Computed values

transition-state theory on r2SCAN+rVV10 predicts that tricarbonyl(trimethylenemethane)ruthenium adsorbed on a full inhibitor layer of trichloro(propyl)silane (bound by Si(nPr)Cl3 + H* → SiC3H7Cl2* + HCl; 2.6 per nm²), less one molecule per cell, on amorphous Si3N4, surface groups: 4.3 NH2/nm² + 4.3 NH/nm² (supercell area of 1.16 nm²) (remark: not checked against measurements; one patch of a glass that a learned potential made; the slab has a lower form; with estimated vibrations) has a log10 of the molecular desorption rate constant in s⁻¹ at 150 °C of 12.7. optB88-vdW//r2SCAN+rVV10 gives the reaction [C5H9O2]* + Mo(CO)6 → [C5H9O2]Mo(CO)5* + CO at a full inhibitor layer of pivalic acid (bound by tBuCOOH + OH* → C5H9O2* + H2O; 2.8 per nm²), less one molecule per cell, on a-SiO2 with a surface OH coverage of 4.1 per nm² (supercell area of 1.45 nm²) (remark: not checked against measurements; one patch of a glass that a learned potential made; the slab has a lower form) a reaction energy to the adsorbed products, relative to the separated reactants of 0.06 eV. HSE06 on r2SCAN geometries predicts that an H on metal at interstitial H (charge -1) in a-InGaZnO4 at a low density of 5.24 g/cm³ (remark: such values missed their lab check, which had only other elements; a learned potential made the glass; some sites aren't minima in HSE06; some sites include a lasting rearrangement of the glass; most sites probably have a lower form) has a size of the quadrupole coupling C_Q of ²H (mean over the 4 sites where it's bonded to 2 In) of 0.052 MHz, a size of the quadrupole coupling C_Q of ²H (mean over the 4 sites where it's bonded to 1 In and 1 Zn) of 0.047 MHz and a size of the quadrupole coupling C_Q of ²H (mean over the 8 sites where it's bonded to 2 Zn) of 0.066 MHz. DD-r2SCAN predicts that an O interstitial neighboring an O interstitial in monoclinic HfO2 [#14] (energetically preferred configuration in each charge state) (remark: not checked against measurements) has an E(+2/+1) - E_VBM of 1.45 eV, a pressure coefficient of the (+2/+1) transition level relative to the valence band maximum of 6 meV/GPa and a pressure coefficient of the (+2/+1) transition level relative to the conduction band, as depth below the CBM of 2 meV/GPa. transition-state theory on optB88-vdW//r2SCAN+rVV10 gives the reaction C2H5S* + H2O → EtSH + OH* at a full inhibitor layer of ethanethiol (bound by EtSH → C2H5S* + ½ H2; 6.3 per nm²) on clean Ru(0001) (supercell area 1.57 nm², p_gas = 10 Pa) (remark: r2SCAN+rVV10 missed its lab check on layers' densities and losses; no saddle was found) a log10 of the reactive sticking probability at 250 °C of -10.9. r2SCAN ΔSCF on r2SCAN+rVV10 geometries gives a surface Ru atom (bonded to 6 Al and 4 Ru, and to Cl of the adsorbate; 0.1 Å above the adsorbate-free surface's top heavy atom; one of 4 alike) beside intact adsorbed WCl6 on clean RuAl(110) (at a coverage of 1.00/nm²) (remark: its lab check passed, but had no case like this; at best metastable, as a reacted form is lower) a ΔBE(Ru 3d5/2) vs. the substrate peak of -0.08 eV, an initial-state contribution to the Ru 3d5/2 core-level shift relative to the substrate peak of 0.03 eV and a screening component of the substrate-referenced ruthenium 3d5/2 binding-energy shift of -0.11 eV. scalar-relativistic Hartree-Fock gives an isolated neutral H–Au atom pair (pair energy minus the sum of the isolated-atom energies, lowest state found) (remark: not checked against measurements) a pair potential V(r) at r = 0.7 Å of 40.42 eV, a pair potential V(r) at r = 0.8 Å of 22.53 eV, a pair potential V(r) at r = 0.9 Å of 12.22 eV, a pair potential V(r) at r = 1 Å of 6.144 eV, a pair potential V(r) at r = 1.1 Å of 2.530 eV and a pair potential V(r) at r = 1.2 Å of 0.407 eV. transition-state theory on r2SCAN+rVV10 predicts that the etch step CH3Cl(g) → CH3 (on 1 Pt) + Cl (on 3 Pt) (CH3Cl breaking its C-Cl bond) on clean Pt(111) (cell area 1.07 nm²) (remark: not checked against measurements; its electronic state is in doubt) has a log10 of the rate per vacant site in s⁻¹ for barrier crossing from the gas phase, 1 Torr and 25 °C of -8.2, a log10 of the rate per vacant site in s⁻¹ for barrier crossing from the gas phase, 1 Torr and 250 °C of -3.6, a log10 of the rate per vacant site in s⁻¹ for barrier crossing from the gas phase, 1 Torr and 600 °C of -1.0, a common logarithm of the elementary-step rate constant in s⁻¹ at 25 °C, referenced to the adsorbed state of -8.1, a common logarithm of the elementary-step rate constant in s⁻¹ at 250 °C, referenced to the adsorbed state of 0.6 and a common logarithm of the elementary-step rate constant in s⁻¹ at 600 °C, referenced to the adsorbed state of 5.3.